DFT results

According to LAK, a neutral Ru-on-W antisite in W2RuB2 (P4/mbm) (30-atom cell, from the pure elements) (remark: doubtful: it includes the strain energy of another functional's geometry) has a defect formation energy of -0.20 eV.

At the HSE06 level, neutral Va_As in orthorhombic Ga₃AlP₂As₂ (Fmm2) (32-atom cell, from the pure elements) (remark: doubtful: it includes the strain energy of another functional's geometry) shows a defect formation energy of 3.80 eV.